crystal  space group  functional  remark  result
B4GdSc  P6/mmm, hexagonal  r²SCAN  -  maximum atomic magnetic moment μ_max 7.10 μ_B; J_s 1.28 T; abs(P(E_F)) 14 %; E(lowest non-FM order) − E(FM) 1 meV per magnetic atom
CrMn2S4Tl2  Ibam, orthorhombic  r2SCAN+rVV10  -  maximum atomic magnetic moment μ_max 3.84 μ_B; J_s 0.00 T; E(lowest non-FM order) − E(FM) -341.1 meV per magnetic atom
F6NiPd2  P312, trigonal  r2SCAN+U  -  maximum atomic magnetic moment μ_max 1.73 μ_B; J_s 0.20 T; E(lowest non-FM order) − E(FM) -74 meV per magnetic atom
In4Pt2Sc5  Pbam, orthorhombic  r²SCAN  the magnetic order is undecided  maximum atomic magnetic moment μ_max 0.21 μ_B; J_s 0.02 T; abs(P(E_F)) 6 %
AgF3Ni  Pm-3m, cubic  PBE+U  -  maximum atomic magnetic moment μ_max 1.75 μ_B; J_s 0.00 T; E(lowest non-FM order) − E(FM) -54 meV per magnetic atom
CoNbP  Pnma, orthorhombic  r²SCAN  -  maximum atomic magnetic moment μ_max 0.74 μ_B; J_s 0.23 T; abs(P(E_F)) 17 %; E(lowest non-FM order) − E(FM) 20 meV per magnetic atom
Fe2Na2Ni3O10  C2, monoclinic  r²SCAN  -  maximum atomic magnetic moment μ_max 3.78 μ_B; J_s 0.00 T; E(lowest non-FM order) − E(FM) -47 meV per magnetic atom
Fe2LiO6Sb  Pmn2_1, orthorhombic  r²SCAN  -  maximum atomic magnetic moment μ_max 3.83 μ_B; J_s 0.00 T; E(lowest non-FM order) − E(FM) -174 meV per magnetic atom